CaLu4Hf3N8 (R-3m) by r2SCAN meta-GGA -> shear modulus 168 GPa, Young's modulus 399 GPa
CdSc8Hf3Zr4N16 (R3m) by r2SCAN meta-GGA -> shear modulus 167 GPa, Young's modulus 403 GPa
FeCo5Ga4 (P4/mmm) by r2SCAN meta-GGA -> shear modulus 96 GPa, Young's modulus 246 GPa
Cs3GaS3 (C2/m) by r2SCAN meta-GGA -> shear modulus 6 GPa, Young's modulus 17 GPa
Ca2OBr2 (P21/c) by r2SCAN meta-GGA -> shear modulus 16 GPa, Young's modulus 43 GPa
RuPo2 (Pnnm) by r2SCAN meta-GGA -> shear modulus 57 GPa, Young's modulus 142 GPa
Cs4BaSr3Sb3AsO12 (P3) by r2SCAN meta-GGA -> shear modulus 19 GPa, Young's modulus 48 GPa
InPSe2S2 (C2) by r2SCAN+rVV10 -> shear modulus 13 GPa, Young's modulus 34 GPa
Li5Zn2Ni3In5O15 (C2) by r2SCAN meta-GGA -> shear modulus 76 GPa, Young's modulus 194 GPa
Nb3Tc4Ga2 (I4/mmm) by DFT (PBEsol) -> shear modulus 111 GPa, Young's modulus 287 GPa
AgCd4P11 (F-43m) by r2SCAN+rVV10 -> shear modulus 23 GPa, Young's modulus 60 GPa
SnPo (P6_3/mmc) by r2SCAN+rVV10 -> shear modulus 19 GPa, Young's modulus 50 GPa
NaMgPdAgSb2 (R3m) by r2SCAN+rVV10 -> shear modulus 24 GPa, Young's modulus 63 GPa
Ni2GeO4 (Fd-3m) by r2SCAN+U+rVV10 -> shear modulus 92 GPa, Young's modulus 240 GPa
PdSiSe (P2_13) by r2SCAN+rVV10 -> shear modulus 64.3 GPa, Young's modulus 165 GPa
BeScAlO4 (Pnma), spin-unpolarized by r2SCAN+U -> shear modulus 116 GPa, Young's modulus 295 GPa
BaTa2O6 (Fm-3m) by r2SCAN meta-GGA -> shear modulus 100 GPa, Young's modulus 256 GPa
Er2HfS5 (Pnma) by r2SCAN+rVV10 -> shear modulus 54 GPa, Young's modulus 136 GPa
Sn5S6 (C2/m) by r2SCAN+rVV10 -> shear modulus 22 GPa, Young's modulus 56 GPa
W3MoReC5 (Pm) by r2SCAN meta-GGA -> shear modulus 302 GPa, Young's modulus 726 GPa
Ni3Sb (I4/mmm) by r2SCAN meta-GGA -> shear modulus 79.9 GPa, Young's modulus 209 GPa
Pb2MoO4 (Pc) by r2SCAN+U -> shear modulus 17 GPa, Young's modulus 44 GPa
CaAlZr6N8 (P3m1) by DFT (PBEsol) -> shear modulus 139 GPa, Young's modulus 348 GPa
La4NdRu4As2P2O6 (I4/mmm) by r2SCAN meta-GGA -> shear modulus 45 GPa, Young's modulus 116 GPa
Mn5Fe3Si16 (Cm) by r2SCAN meta-GGA -> shear modulus 124 GPa, Young's modulus 298 GPa
KAgZnTe2 (Pnma) by r2SCAN+rVV10 -> shear modulus 17 GPa, Young's modulus 44 GPa
TiOF (P4/mmm) by r2SCAN meta-GGA -> shear modulus 104 GPa, Young's modulus 266 GPa
Ti4Fe3Co (Im-3m) by r2SCAN meta-GGA -> shear modulus 88 GPa, Young's modulus 214 GPa
Hf3Be2Ge2 (Immm) by r2SCAN meta-GGA -> shear modulus 112 GPa, Young's modulus 267 GPa
RuO2 (I4/m) by r2SCAN+rVV10 -> shear modulus 34 GPa, Young's modulus 93 GPa
V2O5 (P4/n) by r2SCAN+rVV10 -> shear modulus 39 GPa, Young's modulus 87 GPa
Mg3BN3 (P4/mmm) by r2SCAN meta-GGA -> shear modulus 60 GPa, Young's modulus 154 GPa